Computed values

Crystal	Space group	Case	Method	Minimum optical phonon frequency ω_min at the Γ point (imaginary modes negative) [cm⁻¹]
ZrN (zirconium nitride)	P63/mmc, #194	+0.8% equibiaxial strain in (0001)	PET-OMAD-S (machine-learned potential)	169.7
Sc2CaSi2	P4mm, #99	-	PET-OMAD-S+D3(BJ) (machine-learned potential)	87.51
CuPt-ordered InGaSb2	R3m	+2.4% biaxial strain in the (0001) plane	PET-OMat-S (machine-learned potential)	31.87
rock-salt TiN	Fm-3m	+2% biaxial strain in the (001) plane, other dimensions held	PBEsol	472.3